{"compound": "interstitial carbon at the coincidence boundary between Al3Sc(111) and the O-terminated (0001) surface of α-quartz SiO2", "system": "most stable interstitial site that displaces no host atom, one solute atom per 0.87 nm², matched at 3:4 surface cells, rotated by 30°, SiO2 strained by 1.7% and 1.7%", "method": "DFT-r2SCAN", "remark": "not checked against measurements; an idealized interface, with no sites tried inside the SiO2; the partner has distorted; may depend strongly on the coverage; a lower structure may exist", "energy change on segregation from an interstitial site in bulk Al3Sc (negative if energetically favourable) [eV]": -1.27}